{"formula": "underdense amorphous InGaZnO4 of density 5.24 g/cm³", "case": "O atom (bonded to 1 In and 2 Ga; 2.88 Å from the defect) at an O vacancy holding one H (charge +1; as H on metal; the missing O was bonded to 1 In, 1 Ga and 1 Zn; nearest metals In at 2.1 Å, Zn at 2.4 Å, Ga at 3.3 Å, In at 3.5 Å and Zn at 3.7 Å)", "xc": "HSE06 on r²SCAN geometries", "remark": "such values missed their lab check; a learned potential made the glass; includes a lasting rearrangement of the glass", "C_Q (e²qQ/h) of ¹⁷O [MHz]": 5.33}